Calculations on Pb replacing Zr (Pb_Zr) in monoclinic ZrO2 (charge +1, spin 1/2, about C1 symmetry, nucleus: O with 1 Pb at 2.09 Å and 2 Zr at 2.09 to 2.14 Å, 2.73 Å from the atom with the most spin) with HSE06 yield a net p-electron spin within the atom's projector augmented-wave sphere of 0.023 electrons.
With HSE06, we obtain for Lu replacing Hf neighboring Sn replacing Hf (Lu_Hf–Sn_Hf) in monoclinic HfO2 (charge +1, spin 1, about C1 symmetry, nucleus: O with 3 Hf at 2.05 to 2.21 Å, 2.58 Å from the atom with the most spin) a net p-electron spin within the atom's projector augmented-wave sphere of 0.089 electrons.
Calculations on Be on B's site next to a vacancy of N in BN (F-43m) (charge -1, spin 1/2, about Cs symmetry, nucleus: N with 4 B at 1.54 to 1.56 Å, 1.54 Å from the atom with the most spin, mean of 2 alike) with HSE06 yield a net p-electron spin within the atom's projector augmented-wave sphere of 0.005 electrons.
Calculations on Co replacing Hf (Co_Hf) in ordered Hf0.5Zr0.5O2 (#7) (polar orthorhombic phase, Hf and Zr in alternate (001) planes, charge -1, spin 2, about C1 symmetry, nucleus: O with 1 Co at 2.01 Å, 1 Hf at 2.02 Å and 1 Zr at 2.13 Å, 2.01 Å from the atom with the most spin) with HSE06 yield a net p-electron spin within the atom's projector augmented-wave sphere of 0.102 electrons.